Simulation summary

Compound	Symmetry	Case	Theory	Remark	Result
lead zirconate titanate 50/50	R3m	oxygen-site hydrogen (HO), on the 9b lattice site at 0.17, 0.83, 0.29	r²SCAN with HSE06 band edges	-	donor level (+/0) above Ev 3.23 eV; donor level (+/0) below Ec 0.65 eV
ZrMg₆O₈	Fm-3m	magnesium-on-zirconium antisite (MgZr)	r²SCAN with HSE06 band edges	further charges may be stable; The perfect crystal gains by a distortion that a defect or a carrier set off in another calculation, so it is probably unstable at 0 K, and these numbers are for the undistorted form	double acceptor level (-/2-) above Ev 2.32 eV; double acceptor level (-/2-) below Ec 3.89 eV
Cu₂SrO₂	I4₁/amd	hydrogen interstitial defect (Hᵢ)	hybrid DFT (HSE06)	further charges may be stable	transition level (+/-) above Ev 1.95 eV; transition level (+/-) below Ec 1.24 eV
Ba₂OSe	Pmn2₁	barium-site cobalt (CoBa), crystallographic site 2a located at 0, 0.07, 0	hybrid DFT (HSE06)	further charges may be stable	donor level (+/0) above Ev 0.05 eV; donor level (+/0) below Ec 2.85 eV; acceptor level (0/-) above Ev 1.90 eV; acceptor level (0/-) below Ec 1.00 eV
ErNaO₂	C2/c	interstitial sodium (Naᵢ)	hybrid DFT (HSE06)	further charges may be stable; 4f levels left out	donor level (+/0) above Ev 5.84 eV; donor level (+/0) below Ec 0.03 eV
W₂Ag₃Na₃O₆F₆	R-3	tungsten-site niobium (NbW)	hybrid DFT (HSE06)	further charges may be stable	acceptor level (0/-) above Ev 0.90 eV; acceptor level (0/-) below Ec 3.12 eV
alpha-quartz SiO2	P3221	vacancy of Si next to interstitial H	DFT (r2SCAN)	-	donor level (+/0) above Ev 1.46 eV
distrontium stannate	Cmce	strontium-site lithium (LiSr)	hybrid DFT (HSE06)	further charges may be stable	transition level (+/-) above Ev 0.83 eV; transition level (+/-) below Ec 3.78 eV
hexagonal boron nitride	-	boron–magnesium complex (BN–MgB)	PBE0	-	double donor level (2+/+) above Ev 2.46 eV; donor level (+/0) above Ev 3.01 eV; acceptor level (0/-) above Ev 3.30 eV
α-aluminium oxide	R-3c	gallium–oxygen complex (Ga_Al–Oᵢ)	PBE0	-	donor level (+/0) above Ev 1.73 eV; transition level (0/2-) above Ev 4.55 eV
PZT 20/80	Cmm2	lead-on-zirconium antisite (PbZr)	r²SCAN with HSE06 band edges	-	transition level (0/2-) above Ev 1.83 eV; transition level (0/2-) below Ec 1.37 eV
Zn₂MgTe₃	Cc	zinc-site lithium (LiZn), crystallographic site 4a located at 0.0, 0.25, 0.5	r²SCAN+rVV10 with HSE06 band edges	-	acceptor level (0/-) above Ev 0.08 eV; acceptor level (0/-) below Ec 2.51 eV
PdBaTeO₆	P312	interstitial tellurium (Teᵢ)	hybrid DFT (HSE06)	further charges may be stable	transition level (4+/3+) above Ev 0.97 eV; transition level (4+/3+) below Ec 2.35 eV; triple donor level (3+/2+) above Ev 1.04 eV; triple donor level (3+/2+) below Ec 2.27 eV; double donor level (2+/+) above Ev 1.65 eV; double donor level (2+/+) below Ec 1.67 eV
AlHg₂AgTe₄	I-42m	tellurium-site fluorine (FTe)	r²SCAN+rVV10 with HSE06 band edges	-	transition level (+/-) above Ev 0.55 eV; transition level (+/-) below Ec 0.42 eV
CaSi2O5	P-1	Cl on O's site, site 2i at 0.07 0.2 0.39	hybrid DFT (HSE06)	-	transition level (+/-) above Ev 4.93 eV; transition level (+/-) below Ec 2.01 eV
ZrCu₂Te₃	C2/m	tellurium-site antimony (SbTe), site multiplicity 4, Wyckoff letter i, coordinates 0.25, 0, 0.22	r²SCAN+rVV10 with HSE06 band edges	-	acceptor level (0/-) above Ev 0.02 eV; acceptor level (0/-) below Ec 0.28 eV
ferroelectric orthorhombic hafnium dioxide	-	silicon–oxygen complex (Si_Hf–Oᵢ)	DFT (r2SCAN)	some electrons of Si_Hf–O_i(-4) may be the host's own	transition level (2-/4-) above Ev 4.61 eV
SmRbO₂	R-3m	interstitial samarium (Smᵢ)	hybrid DFT (HSE06)	further charges may be stable; 4f levels left out	triple donor level (3+/2+) above Ev 4.01 eV; triple donor level (3+/2+) below Ec 0.92 eV; double donor level (2+/+) above Ev 4.28 eV; double donor level (2+/+) below Ec 0.65 eV
sulvanite-type copper vanadium selenide	-	selenium vacancy defect (Va_Se)	r²SCAN with HSE06 band edges	further charges may be stable	donor level (+/0) above Ev 0.80 eV; donor level (+/0) below Ec 0.93 eV
NaI₃O₈	P-4	interstitial oxygen (Oᵢ)	hybrid DFT (HSE06)	further charges may be stable	double donor level (2+/+) above Ev 1.53 eV; double donor level (2+/+) below Ec 3.12 eV; transition level (+/2-) above Ev 2.12 eV; transition level (+/2-) below Ec 2.53 eV
Sr5Ge2N6	C2/c	S on N's site, site 8f at 0.22 0.07 0.44	hybrid DFT (HSE06)	-	transition level (+/-) above Ev 2.10 eV; transition level (+/-) below Ec 0.41 eV
Ag₂TeS₃	Cc	interstitial sulfur (Sᵢ)	r²SCAN with HSE06 band edges	-	double donor level (2+/+) above Ev 0.19 eV; double donor level (2+/+) below Ec 2.09 eV; donor level (+/0) above Ev 0.77 eV; donor level (+/0) below Ec 1.50 eV; acceptor level (0/-) above Ev 1.53 eV; acceptor level (0/-) below Ec 0.74 eV
ZnMgTe₂	I-42d	zinc-site samarium (SmZn)	r²SCAN+rVV10 with HSE06 band edges	further charges may be stable; 4f levels left out	donor level (+/0) above Ev 2.25 eV; donor level (+/0) below Ec 0.54 eV
Tb₃ONSe₂	C2/m	selenium vacancy defect (VSe), site multiplicity 4, Wyckoff letter i, coordinates 0.37, 0, 0.53	hybrid DFT (HSE06)	further charges may be stable; 4f levels left out	double donor level (2+/+) above Ev 1.69 eV; double donor level (2+/+) below Ec 1.24 eV; donor level (+/0) above Ev 2.39 eV; donor level (+/0) below Ec 0.54 eV